Formula, Space group, Case, Method, Result
CuPt-ordered InAlP2(11-20) surface, "R3m, No. 160", 6.0 Å thick layer, PBE, ionisation energy 5.59 eV
Cd1 Ge1 N2, "P3m1, No. 156", -, PBEsol, length of lattice vector a 3.275 angstrom; length of lattice vector c 5.775 angstrom; crystal density 6.594 g/cm3; mean nearest-neighbour distance 1.924 angstrom; minimum nearest-neighbour distance 1.757 angstrom